We ran HSE06 ΔSCF on r2SCAN+rVV10 geometries on an I atom (bonded to C, and to Hf of the surface) of intact adsorbed EtI on hydroxylated monoclinic HfO2(-111), with 2.3 terminal OH and 2.3 bridging OH per nm² (coverage 0.76 per nm²) (remark: its lab check passed, but had no case like this) and found that its I 3d5/2 BE (vs. E_vac of the adsorbate-free surface, one-point calibration to experiment) is 626.03 eV.